First-principles data

[r²SCAN+rVV10] W/o-HfO2/W stack in short circuit ((001)-oriented Pca2_1 film, (110)-oriented metal), 8 cation planes thick, bcc W strained to fit the film, abrupt single-domain model, polarization counted from cubic fluorite, with 1/2 O added and 1/2 H added for each outermost cation at its top interface, polarized toward the top interface, at the interface that the polarization points away from (remark: not checked against measurements): areal density of contacts from the film's O to the electrode's W = 19.1 per nm², shortest length of contacts from the film's O to the electrode's W = 2.06 Å, mean length of contacts from the film's O to the electrode's W = 2.18 Å, areal density of contacts from the film's Hf to the electrode's W = 28.0 per nm², shortest length of contacts from the film's Hf to the electrode's W = 2.92 Å, mean length of contacts from the film's Hf to the electrode's W = 3.43 Å